Calculated properties

Crystal  System  Functional  Remark  Absolute IR intensity A per cell (E ∥ surface, both directions summed) [km/mol]
hydroxylated α-cristobalite SiO<sub>2</sub>(101) (single silanols, 4.9 OH/nm²)  band of the bend of OH bonded to Si (one mode per cell) at the reacting site after the step O-SiMe3* + GaMe3 → O-GaMe2* + SiMe4 (earlier: SiMe3(NMe2) binds at O-H and loses NMe2 as HNMe2), cell area 1.6 nm²  GGA-PBEsol  not checked against measurements; the product may have lower forms; rough, from few k-points  36